Formula	Theory	Remark	Result
HfSeS/HfSe2 van der Waals heterostructure	r2SCAN+rVV10 with HSE06 band edges	-	conduction band offset Ec(HfSeS) − Ec(HfSe2) 0.0199 eV
LiBr(100) (Fm-3m)/FeSi(100) (P213)	r2SCAN+rVV10	-	work of separation W_sep 0.598 J/m²; minimum distance across the interface d_min 2.47 Å; dipole-induced potential shift at the interface -0.807 eV
layered hexagonal MgMoN2	r2SCAN+rVV10	-	DFT (r2SCAN+rVV10) work of adhesion to the magnesium (0001) surface 1.14 J/m²
La2O3(0001) (P-3m1)/BaZnO2(10-10) (P3121)	r2SCAN+rVV10	-	work of separation W_sep 1.19 J/m²; minimum distance across the interface d_min 1.94 Å; dipole-induced potential shift at the interface -0.234 eV
Au(111) (Fm-3m)/MgWO4(010) (P2/c)	r2SCAN+rVV10	this method failed a lab check: work of separation	work of separation W_sep 0.521 J/m²
Fm-3m Pt(100) on Fm-3m KCl(100)	r2SCAN+rVV10 with HSE06 band edges	this method failed a lab check: a barrier's change between two metals on one substrate	Schottky barrier Φn 3.29 eV; Schottky barrier Φp 3.30 eV
LaPd3(111) (Pm-3m)/Si(111) (Fd-3m)	r2SCAN+rVV10	-	minimum distance across the interface d_min 2.42 Å; dipole-induced potential shift at the interface -1.20 eV
Fm-3m RbCl(100) on Fm-3m PbTe(100)	r2SCAN+rVV10 with HSE06 band edges	-	valence band offset Ev(RbCl) − Ev(PbTe) -3.07 eV; conduction band offset Ec(RbCl) − Ec(PbTe) 2.84 eV
Nb(110) in contact with Al2O3(100) (β-gallia structure)	r2SCAN+rVV10 with HSE06 band edges	-	Schottky barrier Φn 2.00 eV
OsP2(010) (Pnnm)/MoSe2(0001) (P63/mmc)	r2SCAN+rVV10	-	work of separation W_sep 0.418 J/m²; minimum distance across the interface d_min 3.22 Å; dipole-induced potential shift at the interface 0.124 eV
Al(111) (Fm-3m)/MgI2(0001) (P-3m1)	r2SCAN+rVV10	-	minimum distance across the interface d_min 3.73 Å; dipole-induced potential shift at the interface 0.272 eV
In0.5Al0.1875Ga0.3125As/In0.5Al0.25Ga0.25As grown on InP(001)	HSE06+SOC	-	conduction band offset Ec(In0.5Al0.25Ga0.25As) − Ec(In0.5Al0.1875Ga0.3125As) 0.0500 eV; valence band offset Ev(In0.5Al0.1875Ga0.3125As) − Ev(In0.5Al0.25Ga0.25As) 0.0323 eV; theoretical Eg(In0.5Al0.1875Ga0.3125As) 0.931 eV; theoretical Eg(In0.5Al0.25Ga0.25As) 1.01 eV